Simulation summary

Crystal & Space group & Case & Theory & Elastic strain energy [meV/atom] & avg. in-plane stress (+ = tension) [GPa] \\
\hline
NaScAs2O7 & C2 & -1% biaxial strain in the (001) plane & BLYP & 1.054 & -1.209 \\